When Ge substituting for Al in Sc2InAlO6 (R3) (1 in 4) is calculated with DFT-PBE, the theoretical largest energy gap near the Fermi level is 3.396 eV and the theoretical occupied-unoccupied gap is 0.000 eV.
When ordered Hg0.5Zn0.5S (R3m, No. 160) is calculated with DFT-HSE06, the theoretical largest energy gap near the Fermi level is 1.413 eV and the theoretical occupied-unoccupied gap is 1.413 eV.
When CGe7Mg7N13 (R3, No. 146) is calculated with DFT-PBEsol, the theoretical largest energy gap near the Fermi level is 1.794 eV and the theoretical occupied-unoccupied gap is 0.049 eV.
When a neutral Ga-on-Sb antisite (site 1 of 3) in Ga2Al2AsSb3 (Pm) (32-atom cell) is calculated with DFT-r2SCAN, the theoretical largest energy gap near the Fermi level is 0.255 eV and the theoretical occupied-unoccupied gap is 0.000 eV.